{"compound": "amorphous In-Ga-Zn-O (In:Ga:Zn = 3:1:2)", "system": "H atom (neighbours In at 1.96 Å (which has 5 O), In at 2.00 Å (5 O); nearest O at 2.73 and 2.89 Å) at an O vacancy with one H 4.4 Å away (charge -1; as H on metal; the missing O was bonded to 3 In; the metals nearest to the vacant site are In at 1.5 Å, In at 2.2 Å, Ga at 2.5 Å, In at 2.7 Å and In at 3.5 Å)", "method": "LAK on r2SCAN geometries", "remark": "such values missed their lab check, which had only other elements; a learned potential made the glass; it may ionize in a larger cell; metals trap two of the electrons, and in HSE06 such forms are almost never as stable as charge +1; includes a lasting rearrangement of the glass", "²H quadrupolar coupling constant (C_Q) [MHz]": 0.055, "quadrupolar asymmetry parameter η_Q": 0.12}
{"compound": "In-Ga-O in the amorphous phase (In:Ga at. ratio 2:1)", "system": "H atom (neighbours Ga at 1.77 Å (which has 4 O), In at 1.88 Å (5 O); nearest O at 2.21 and 2.34 Å) at interstitial H (charge -1; as H on metal; nearest metals Ga at 1.8 Å, In at 1.9 Å, Ga at 2.5 Å, Ga at 2.9 Å and Ga at 3.1 Å)", "method": "LAK on r2SCAN geometries", "remark": "such values missed their lab check, which had only other elements; a learned potential made the glass; usually not the lowest form at this charge; the sign means little, as η is near 1", "²H quadrupolar coupling constant (C_Q) [MHz]": 0.038, "quadrupolar asymmetry parameter η_Q": 0.98}
{"compound": "In-Zn-O in the amorphous phase (In:Zn at. ratio 5:1)", "system": "H atom (neighbours In at 1.73 Å (which has 6 O), In at 2.19 Å (5 O); nearest O at 2.33 and 2.50 Å) at an O vacancy with one H 2.8 Å away (charge -1; as H on metal; the missing O was bonded to 3 In; the metals nearest to the vacant site are In at 1.5 Å, In at 1.9 Å, In at 2.3 Å, In at 2.8 Å and In at 3.4 Å)", "method": "LAK on r2SCAN geometries", "remark": "such values missed their lab check, which had only other elements; a learned potential made the glass; metals trap two of the electrons, and in HSE06 such forms are almost never as stable as charge +1", "²H quadrupolar coupling constant (C_Q) [MHz]": 0.075, "quadrupolar asymmetry parameter η_Q": 0.05}
{"compound": "amorphous In-Ga-Zn-O (In:Ga:Zn = 1:3:6)", "system": "H atom (neighbours Zn at 1.67 Å (which has 3 O), Zn at 1.70 Å (2 O); nearest O at 2.58 and 2.75 Å) at an O vacancy holding one H (charge -1; as H on metal; the missing O was bonded to 1 Ga and 3 Zn; nearest metals Zn at 1.5 Å, Ga at 1.7 Å, Zn at 2.0 Å, Zn at 2.3 Å and Ga at 3.4 Å)", "method": "HSE06 on r2SCAN geometries", "remark": "such values missed their lab check, which had only other elements; a learned potential made the glass; metals trap two of the electrons, and in HSE06 such forms are almost never as stable as charge +1", "²H quadrupolar coupling constant (C_Q) [MHz]": 0.059, "quadrupolar asymmetry parameter η_Q": 0.42}
{"compound": "In-Zn-O in the amorphous phase (In:Zn at. ratio 1:5)", "system": "H atom (of a hydroxyl; nearest O at 0.976 and 2.27 Å; its O has Zn at 2.01 Å (which has 4 O), Zn at 2.14 Å (4 O), In at 2.49 Å (6 O)) at interstitial H (charge +1; as a hydroxyl; nearest metals Zn at 2.4 Å, Zn at 2.4 Å, Zn at 2.6 Å, Zn at 2.6 Å and In at 2.7 Å)", "method": "LAK on r2SCAN geometries", "remark": "such values missed their lab check, which had only other elements; a learned potential made the glass", "²H quadrupolar coupling constant (C_Q) [MHz]": 0.271, "quadrupolar asymmetry parameter η_Q": 0.02}
{"compound": "In-Zn-O in the amorphous phase (In:Zn at. ratio 1:2)", "system": "H atom (neighbours In at 1.84 Å (which has 5 O), Zn at 1.87 Å (4 O); nearest O at 2.45 and 2.80 Å) at an O vacancy holding one H (charge +1; as H on metal; the missing O was bonded to 3 In and 2 Zn; nearest metals Zn at 1.9 Å, In at 2.1 Å, In at 2.5 Å, In at 2.7 Å and Zn at 2.7 Å)", "method": "LAK on r2SCAN geometries", "remark": "such values missed their lab check, which had only other elements; a learned potential made the glass", "²H quadrupolar coupling constant (C_Q) [MHz]": 0.048, "quadrupolar asymmetry parameter η_Q": 0.44}
{"compound": "Ga-Zn-O in the amorphous phase (Ga:Zn at. ratio 5:1)", "system": "H atom (of a hydroxyl; nearest O at 1.027 and 1.48 Å; its O has Ga at 1.87 Å (which has 4 O), Zn at 2.01 Å (4 O), Zn at 2.19 Å (5 O)) at interstitial H (charge -1; as a hydroxyl; nearest metals Ga at 2.4 Å, Zn at 2.5 Å, Zn at 2.5 Å, Ga at 2.6 Å and Ga at 2.7 Å)", "method": "r2SCAN meta-GGA", "remark": "such values missed their lab check, which had only other elements; a learned potential made the glass; metals trap two of the electrons; includes a lasting rearrangement of the glass", "²H quadrupolar coupling constant (C_Q) [MHz]": 0.135, "quadrupolar asymmetry parameter η_Q": 0.05}
{"compound": "In-Zn-O in the amorphous phase (In:Zn at. ratio 1:3)", "system": "H atom (neighbours In at 1.75 Å (which has 4 O), Zn at 1.89 Å (4 O); nearest O at 2.25 and 2.69 Å) at an O vacancy holding two H (charge +2; as one H on metal and a hydroxyl; the missing O was bonded to 3 In and 1 Zn; nearest metals Zn at 1.7 Å, In at 2.0 Å, In at 2.6 Å, In at 3.0 Å and In at 3.6 Å)", "method": "LAK on r2SCAN geometries", "remark": "such values missed their lab check, which had only other elements; a learned potential made the glass", "²H quadrupolar coupling constant (C_Q) [MHz]": 0.070, "quadrupolar asymmetry parameter η_Q": 0.12}
{"compound": "amorphous In-Ga-Zn-O (In:Ga:Zn = 2:3:1)", "system": "H atom (neighbours Ga at 1.51 Å (which has 3 O); nearest O at 2.34 and 2.48 Å) at an O vacancy holding one H (charge -1; as H on metal; the missing O was bonded to 2 In and 2 Ga; nearest metals In at 1.6 Å, In at 2.1 Å, Ga at 2.2 Å, Ga at 2.3 Å and Zn at 3.4 Å)", "method": "LAK on r2SCAN geometries", "remark": "such values missed their lab check, which had only other elements; a learned potential made the glass; metals trap two of the electrons, and in HSE06 such forms are almost never as stable as charge +1", "²H quadrupolar coupling constant (C_Q) [MHz]": 0.092, "quadrupolar asymmetry parameter η_Q": 0.03}
{"compound": "In-Ga-O in the amorphous phase (In:Ga at. ratio 3:1)", "system": "H atom (neighbours In at 1.87 Å (which has 4 O), In at 2.03 Å (5 O); nearest O at 2.46 and 2.52 Å) at interstitial H (charge -1; as H on metal; nearest metals In at 1.9 Å, In at 2.0 Å, Ga at 2.7 Å, In at 3.2 Å and In at 3.2 Å)", "method": "LAK on r2SCAN geometries", "remark": "such values missed their lab check, which had only other elements; a learned potential made the glass; usually not the lowest form at this charge; includes a lasting rearrangement of the glass", "²H quadrupolar coupling constant (C_Q) [MHz]": 0.041, "quadrupolar asymmetry parameter η_Q": 0.53}
{"compound": "amorphous In-Ga-Zn-O (In:Ga:Zn = 3:1:1)", "system": "H atom (of a hydroxyl; nearest O at 0.983 and 1.90 Å; its O has In at 2.13 Å (which has 5 O), In at 2.16 Å (5 O)) at interstitial H (charge -1; as a hydroxyl; nearest metals In at 2.4 Å, In at 2.7 Å, In at 2.7 Å, In at 3.0 Å and Ga at 3.2 Å)", "method": "r2SCAN meta-GGA", "remark": "such values missed their lab check, which had only other elements; a learned potential made the glass; the structure isn't a minimum in HSE06; it may ionize in a larger cell; metals trap two of the electrons, and in HSE06 such forms are almost never as stable as charge +1", "²H quadrupolar coupling constant (C_Q) [MHz]": 0.243, "quadrupolar asymmetry parameter η_Q": 0.06}
{"compound": "amorphous In-Ga-Zn oxide (In:Ga:Zn = 10:1:1)", "system": "H atom (neighbours In at 1.76 Å (which has 4 O), In at 2.25 Å (3 O); nearest O at 2.38 and 2.63 Å) at an O vacancy with one H 2.3 Å away (charge -1; as H on metal; the missing O was bonded to 3 In; the metals nearest to the vacant site are In at 1.5 Å, In at 1.9 Å, In at 2.3 Å, In at 3.1 Å and In at 3.5 Å)", "method": "LAK on r2SCAN geometries", "remark": "such values missed their lab check, which had only other elements; a learned potential made the glass; it may ionize in a larger cell; metals trap two of the electrons, and in HSE06 such forms are almost never as stable as charge +1", "²H quadrupolar coupling constant (C_Q) [MHz]": 0.050, "quadrupolar asymmetry parameter η_Q": 0.18}
{"compound": "amorphous Ga-Zn oxide (Ga:Zn = 1:1)", "system": "H atom (of a hydroxyl; nearest O at 0.986 and 1.77 Å; its O has Ga at 1.86 Å (which has 4 O), Zn at 2.02 Å (4 O)) at interstitial H (charge +1; as a hydroxyl; nearest metals Ga at 2.3 Å, Ga at 2.3 Å, Zn at 2.4 Å, Ga at 2.7 Å and Zn at 3.0 Å)", "method": "HSE06 on r2SCAN geometries", "remark": "such values missed their lab check, which had only other elements; a learned potential made the glass; includes a lasting rearrangement of the glass", "²H quadrupolar coupling constant (C_Q) [MHz]": 0.224, "quadrupolar asymmetry parameter η_Q": 0.11}
{"compound": "a-InGaZnO4 (low density, 4.75 g/cc)", "system": "H atom (of a hydroxyl; nearest O at 0.967 and 2.42 Å; its O has Ga at 1.88 Å (which has 4 O), In at 2.14 Å (4 O)) at two interstitial H from a split H2 (charge 0; as one H on metal and a hydroxyl; the metals nearest to either H are Zn at 1.9 Å, In at 1.9 Å, Ga at 2.4 Å, In at 2.5 Å and Zn at 3.2 Å)", "method": "r2SCAN meta-GGA", "remark": "such values missed their lab check, which had only other elements; a learned potential made the glass", "²H quadrupolar coupling constant (C_Q) [MHz]": 0.296, "quadrupolar asymmetry parameter η_Q": 0.10}
{"compound": "amorphous Ga2O3", "system": "H atom (of a hydroxyl; nearest O at 0.978 and 1.86 Å; its O has Ga at 1.92 Å (which has 3 O), Ga at 1.96 Å (5 O)) at interstitial H (charge -1; as a hydroxyl; nearest metals Ga at 2.5 Å, Ga at 2.5 Å, Ga at 2.8 Å, Ga at 2.9 Å and Ga at 3.1 Å)", "method": "HSE06 on r2SCAN geometries", "remark": "such values missed their lab check, which had only other elements; a learned potential made the glass; metals trap two of the electrons", "²H quadrupolar coupling constant (C_Q) [MHz]": 0.252, "quadrupolar asymmetry parameter η_Q": 0.04}
{"compound": "In-Zn-O in the amorphous phase (In:Zn at. ratio 2:1)", "system": "H atom (of a hydroxyl; nearest O at 0.972 and 2.06 Å; its O has In at 2.17 Å (which has 6 O), In at 2.20 Å (6 O)) at interstitial H (charge -1; as a hydroxyl; nearest metals In at 2.4 Å, In at 2.6 Å, Zn at 2.7 Å, Zn at 2.7 Å and In at 2.8 Å)", "method": "LAK on r2SCAN geometries", "remark": "such values missed their lab check, which had only other elements; a learned potential made the glass; it may ionize in a larger cell; metals trap two of the electrons, and in HSE06 such forms are almost never as stable as charge +1", "²H quadrupolar coupling constant (C_Q) [MHz]": 0.279, "quadrupolar asymmetry parameter η_Q": 0.04}
{"compound": "amorphous In-Ga-Zn oxide (In:Ga:Zn = 1:1:2)", "system": "H atom (neighbours Zn at 1.67 Å (which has 3 O), Zn at 1.87 Å (4 O), Zn at 2.01 Å (3 O); nearest O at 2.46 and 2.55 Å) at an O vacancy with one H 2.1 Å away (charge -1; as H on metal; the missing O was bonded to 1 Ga and 3 Zn; the metals nearest to the vacant site are Ga at 1.5 Å, Zn at 1.7 Å, Zn at 1.8 Å, Zn at 2.0 Å and Zn at 3.3 Å)", "method": "r2SCAN meta-GGA", "remark": "such values missed their lab check, which had only other elements; a learned potential made the glass; it may ionize in a larger cell; metals trap two of the electrons, and in HSE06 such forms are almost never as stable as charge +1", "²H quadrupolar coupling constant (C_Q) [MHz]": 0.032, "quadrupolar asymmetry parameter η_Q": 0.71}
{"compound": "amorphous In-Ga-Zn-O (In:Ga:Zn = 3:2:1)", "system": "H atom (of a hydroxyl; nearest O at 0.980 and 1.83 Å; its O has Zn at 2.00 Å (which has 4 O), In at 2.26 Å (5 O), In at 2.34 Å (6 O)) at interstitial H (charge -1; as a hydroxyl; nearest metals In at 2.4 Å, Zn at 2.4 Å, In at 2.5 Å, Ga at 2.6 Å and In at 3.1 Å)", "method": "r2SCAN meta-GGA", "remark": "such values missed their lab check, which had only other elements; a learned potential made the glass; metals trap two of the electrons, and in HSE06 such forms are almost never as stable as charge +1", "²H quadrupolar coupling constant (C_Q) [MHz]": 0.248, "quadrupolar asymmetry parameter η_Q": 0.04}
{"compound": "In-Zn-O in the amorphous phase (In:Zn at. ratio 1:1)", "system": "H atom (neighbours Zn at 1.62 Å (which has 3 O), Zn at 1.85 Å (4 O); nearest O at 2.73 and 2.84 Å) at an O vacancy holding one H (charge -1; as H on metal; the missing O was bonded to 1 In and 2 Zn; nearest metals Zn at 1.7 Å, Zn at 1.9 Å, In at 2.1 Å, Zn at 3.3 Å and Zn at 3.5 Å)", "method": "LAK on r2SCAN geometries", "remark": "such values missed their lab check, which had only other elements; a learned potential made the glass; it may ionize in a larger cell; metals trap two of the electrons, and in HSE06 such forms are almost never as stable as charge +1", "²H quadrupolar coupling constant (C_Q) [MHz]": 0.064, "quadrupolar asymmetry parameter η_Q": 0.18}
{"compound": "Ga-Zn-O in the amorphous phase (Ga:Zn at. ratio 1:2)", "system": "H atom (neighbours Ga at 1.63 Å (which has 4 O), Zn at 1.77 Å (3 O); nearest O at 2.75 and 2.84 Å; H at 2.15 Å) at an O vacancy holding two H (charge 0; as two H on metals; the missing O was bonded to 2 Ga and 1 Zn; nearest metals Zn at 1.7 Å, Ga at 2.3 Å, Ga at 2.3 Å, Zn at 3.4 Å and Ga at 3.4 Å)", "method": "LAK on r2SCAN geometries", "remark": "such values missed their lab check, which had only other elements; a learned potential made the glass", "²H quadrupolar coupling constant (C_Q) [MHz]": 0.087, "quadrupolar asymmetry parameter η_Q": 0.14}